Compound & Symmetry & Case & Functional & Remark & Work function [eV] \\
\hline
B2 RuTi & #221 & (110) facet, film thickness 8.6 Å & LDA & - & 4.5 \\
IrLa₂Mg₄Rh & #38 & (010) facet, film thickness 4.1 Å & PBEsol & - & 3.0 \\
C₄VWZr₂ & #160 & (112̄0) facet, film thickness 7.9 Å & r²SCAN+SOC & - & 3.5 \\
Ag₄Zr & #87 & (110) facet, film thickness 18.5 Å & v2-sregTM & - & 4.5 \\
In₅Pd₆Zn & #12 & (010) facet, film thickness 6.8 Å & r²SCAN+SOC & doubtful: the k-mesh, or the interpolation on it, may be too coarse & 4.4 \\
Ni₃Rh & #221 & (111) facet, film thickness 4.1 Å & rVV10 & - & 5.3 \\
PdGa3 & Cmcm & (100) surface, 8.5 Å film & HSE06 & - & 4.0 \\
In₂Sc₃Te₆ & #12 & (110) facet, film thickness 17.8 Å & SG4 & - & 4.6 \\
ordered Ga₀.₅Al₀.₅As & #164 & (112̄0) facet, film thickness 5.6 Å & HSE06 & doubtful: the cell's symmetry or starting geometry may have kept it from a lower structure & 5.4 \\
IrNiCuAl & F-43m & (110) surface, 6.2 Å film & r²SCAN & doubtful: the cell's symmetry or starting geometry may have kept it from a lower structure & 5.0 \\
RhZn2Al6 & P-62m & (10-10) surface, 6.1 Å film & LDA & - & 4.3 \\
BiPd₇Te₂ & #139 & (100) facet, film thickness 8.7 Å & MS-PBEl & - & 4.4 \\